First-principles data

Calculations on the (0001) surface of ZrMgCl<sub>6</sub> [P-31c] with r2SCAN+rVV10 yield a surface energy σ of 0.09 J/m^2.
Calculations on WTiCS<sub>2</sub> [P3m1] with r2SCAN+rVV10 yield a mean atomic volume of 14.7 Å³ per atom.
Calculations on the (001) surface of GaInZnO<sub>4</sub> [P2/m] with r²SCAN yield a VBM depth below vacuum of 6.91 eV.
Calculations on Pd<sub>2</sub>Ca<sub>2</sub>Sb [Immm] with PBEsol yield a net magnetic moment μ of 0.00 μB per atom.
With r2SCAN+rVV10, we obtain for Cs2AgYCl6 [Fm-3m] a shear elastic modulus of 12 GPa and a Young's modulus of 32 GPa.
With r2SCAN+rVV10, we obtain for MgK<sub>2</sub>Te<sub>2</sub> [Ibam] a shear elastic modulus of 8 GPa and a Young's modulus of 20 GPa.
With r2SCAN+rVV10, we obtain for Sn<sub>10</sub>Sr<sub>7</sub>As<sub>12</sub> [P-1] an E<sub>form</sub> of -0.74 eV/atom.
Calculations on Al3Cr4TiO12 [R-3] with HSE06 yield a calculated electronic band gap of 2.14 eV.
With r2SCAN+rVV10, we obtain for W<sub>4</sub>Mg<sub>3</sub>Se<sub>4</sub>S<sub>4</sub>Cl<sub>6</sub> [P3] a calculated density of 5.32 g/cm³, a decomposition energy (negative if stable) of 21 meV/atom and an energy of cohesion of 4.69 eV/atom.
Calculations on V<sub>3</sub>RhS<sub>4</sub> [C2/m] with HSE06 yield a calculated electronic band gap of 0.24 eV.
With r²SCAN, we obtain for Sn<sub>3</sub>Ag<sub>2</sub>La<sub>2</sub> [Cmcm] a mean atomic volume of 26.4 Å³ per atom.
With r²SCAN, we obtain for the (10-14) surface of CoCaO<sub>2</sub> [R-3m] a surface energy σ of 0.78 J/m^2.
Calculations on Sc<sub>6</sub>Tl<sub>2</sub>Sb<sub>3</sub>Te<sub>6</sub> [P-31m] with PBEsol yield a mean atomic volume of 29.1 Å³ per atom.
Calculations on Sn<sub>3</sub>Pt<sub>2</sub>PdS<sub>3</sub> [Pca2<sub>1</sub>] with HSE06 yield a calculated electronic band gap of 0.78 eV.
Calculations on Ti<sub>5</sub>Li<sub>11</sub>O<sub>16</sub> [P-1] with HSE06 yield a calculated electronic band gap of 4.56 eV.
Calculations on the (001) surface of CuBiO<sub>2</sub> [P2<sub>1</sub>/m] (slab: large) with the study of adsorption in HSE06+D4 (starting from r2SCAN's structures) yield an E<sub>ads</sub> of CO (HSE06+D4) of -0.23 eV.
Calculations on the (001) surface of Sn<sub>4</sub>ZrGaInO<sub>13</sub> [C2/m] with r²SCAN yield a surface energy σ of 1.16 J/m^2.
Calculations on Bi4Ti3O12 [I-43d] with a learned potential, on slabs that it relaxed and DFT didn't yield a mean surface energy γ of the equilibrium morphology (slabs relaxed by ML force field, not by DFT) of 0.75 J/m^2, a relative area of the predominant {hkl} family on the equilibrium crystal shape (ECS), from MLIP-optimized slabs without DFT reoptimization of 99 %, a flatness of the equilibrium crystal shape from slabs relaxed with a machine-learning potential rather than DFT of 1, a Wulff shape elongation (MLIP-relaxed slabs, no DFT relaxation) of 1 and an equilibrium morphology sphericity (slabs optimised by ML potential, not by DFT) of 0.91.
Calculations on the (10-1) surface of Bi<sub>13</sub>Tm<sub>3</sub>O<sub>24</sub> [P1] with r²SCAN yield a surface energy σ of 0.47 J/m^2.
With r²SCAN, we obtain for the (100) surface of gamma′-Co<sub>4</sub>N a r²SCAN adsorption energy of H of -0.79 eV.
With r²SCAN, we obtain for AuPt<sub>5</sub>RhNi<sub>25</sub>Ge<sub>30</sub>BAs [Pm] a net magnetic moment μ of 0.00 μB per atom.
With HSE06, we obtain for CuLiCs<sub>2</sub>Te<sub>2</sub> [Ibam] a calculated smallest direct band-gap energy E<sub>g</sub>,dir of 2.19 eV and a calculated SOC-corrected band gap of 1.88 eV.
With HSEsol, we obtain for YCs<sub>2</sub>Sb<sub>4</sub>O<sub>12</sub>F [R-3] a mean atomic volume of 16.9 Å³ per atom.
With r²SCAN, we obtain for the (0001) surface of Zr<sub>3</sub>NaN<sub>4</sub> [R-3m] a WF of 2.33 eV.